Hf₂AlC (C2/m) | PET-OMat-S (machine-learned potential) | maximum zone-centre vibrational frequency of the computational cell: 625.8 cm-1
LiIBr₂ (C2/m) | GGA-PBEsol | maximum zone-centre vibrational frequency of the computational cell: 238.3 cm-1